Simulation summary

| crystal | functional | remark | intrinsic activation energy of the surface step, from the adsorbed reactant [eV] | TS energy vs. gas-phase reactant [eV] |
|---|---|---|---|---|
| the reaction Mo((CH3)3CN)2(N(CH3)2)2* → Mo((CH3)3CN)2(N(CH3)2)* + N(CH3)2* on Mo(110) | RPBE//rev-vdW-DF2 | - | 0.64 | 0.21 |
| the reaction BF3* → BF2* + F* on Ir(111) | optB88-vdW//rev-vdW-DF2 | the same calculation in rev-vdW-DF2 missed its lab check | 0.83 | 0.55 |